Computed values

| Formula | Symmetry | System | Method | Computed E$_{g}$ [eV] |
|---|---|---|---|---|
| Nb$_{6}$TiZr$_{2}$ | Fmmm, No. 69 | under 6 GPa pressure | WC | 0.00 |
| ScCuAg2 | P4mm | - | HSE06 | 0.00 |
| ZrGa2Ge | I4/mmm | - | HSE06 | 0.00 |
| ZnIrMo | P4mm, No. 99 | - | HSE06 | 0.00 |